Within DFT (PBE), orthorhombic BaPtAu₂ in Cmcm (wavelength: 633, thickness: 10) is found to have a R(633 nm) of 49 %, a plasmonic FOM (−Re ε/Im ε) at 633 nm of 0.00, a L* of 74, an a* (redness/greenness) of 0.00, a colour coordinate b* of 4 and a chroma C* of 4. trigonal TiS₂ (titanium disulphide) in P3̄m1 (wavelength: 633, thickness: 10) was studied in r2SCAN meta-GGA, where its R(633 nm) equals 46 %, its plasmonic FOM (−Re ε/Im ε) at 633 nm equals 0.00, its L* equals 74, its a* (redness/greenness) equals -8, its colour coordinate b* equals 17 and its chroma C* equals 19. rhombohedral Hf₄CN₂S₂ in R3̄m (wavelength: 633, thickness: 10) was studied in r2SCAN meta-GGA, where its R(633 nm) equals 21 %, its plasmonic FOM (−Re ε/Im ε) at 633 nm equals 0.00, its L* equals 55, its a* (redness/greenness) equals -1, its colour coordinate b* equals -5 and its chroma C* equals 5. Ta2MoS6 in P3m1 was studied in r2SCAN meta-GGA, where its R(633 nm) equals 28 % and its luminous transmittance in daylight (10 nm film) equals 52 %.